Calculated properties

crystal, case, method, remark, "log10 of the net rate per site in s⁻¹ at 150 °C, ignoring competing reactions", "log10 of the net rate per site in s⁻¹ at 250 °C, ignoring competing reactions", "log10 of the net rate per site in s⁻¹ at 350 °C, ignoring competing reactions"
"W (110), bare", "reaction Zr(NMe2)4 → C8H23N4Zr* + H* (by C-H scission; Zr(NMe2)4 = tetrakis(dimethylamido)zirconium) at a full inhibitor layer of (dimethylamino)trimethylsilane (bound by SiMe3(NMe2) → SiC5H14N* + ½ H2; 2.0 per nm²), less one molecule per cell,, 10 Pa gas pressure, 1.48 nm² cell", transition-state theory on r2SCAN+rVV10, not checked against measurements; other bonds change too; with estimated vibrations, 4.2, 4.1, 4.1